Simulation summary

Task: estimate the optB86b-vdW result for ordered CuBr1.5Cl0.5 (space group P1, No. 1).
Answer: energy of formation -0.40 eV/atom

Task: estimate the r2SCAN+U result for Cr2TiNbO8 (space group Imm2, No. 44).
Answer: energy of formation -2.69 eV/atom

Task: estimate the r2SCAN+U result for manganese hexafluorozirconate (space group P4_2/m, No. 84).
Answer: energy of formation -3.65 eV/atom

Task: estimate the GGA-PBE result for FeScSbO6 (space group P312, No. 149).
Answer: energy of formation -1.87 eV/atom

Task: estimate the r2SCAN+rVV10 result for FrBa2BiAt2 (space group P-3m1, No. 164).
Answer: energy of formation -1.49 eV/atom

Q: What does r2SCAN+rVV10 give for RbMgP (space group P6_3/mmc, No. 194)?
A: The energy of formation is -0.64 eV/atom.

Q: What does r2SCAN+U give for LiV2O4 (space group C2/m, No. 12)?
A: The energy of formation is -2.42 eV/atom.

Task: estimate the r2SCAN meta-GGA result for CoNiPt6 (space group Fm-3m).
Answer: energy of formation -0.11 eV/atom

Q: What does r2SCAN0 give for cubic magnesium fluorozirconate?
A: The energy of formation is -4.09 eV/atom.

Q: What does r2SCAN+U+rVV10 give for KMnCl3 (space group P63/mmc)?
A: The energy of formation is -1.88 eV/atom.
Experimentally, KMnCl3 (phase not stated) has a formation enthalpy of -223.4 kcal/mol (298 K, solution calorimetry).

Task: estimate the GGA-PBE result for CeMgF6 (space group Fm-3m).
Answer: energy of formation -3.64 eV/atom

Q: What does r2SCAN+U give for CsFeO2 (space group P4_12_12, No. 92)?
A: The energy of formation is -1.78 eV/atom.

Q: What does HSE06 hybrid DFT give for Mn2SiO4 (space group Fddd)?
A: The energy of formation is -2.38 eV/atom.
When Mn2SiO4 (orthorhombic, Pnma) is measured, the formation enthalpy is -1730.9 kJ/mol (298 K).

Task: estimate the r2SCAN+rVV10 result for FeCrReO6 (space group P-42_1m, No. 113).
Answer: energy of formation -1.95 eV/atom

Q: What does r2SCAN+U give for LaCdFe2O6 (space group Pmc2_1, No. 26)?
A: The energy of formation is -2.07 eV/atom.

Task: estimate the GGA-PBE result for NdIrAl4Si2 (space group P4/mmm) (no spin).
Answer: energy of formation -0.60 eV/atom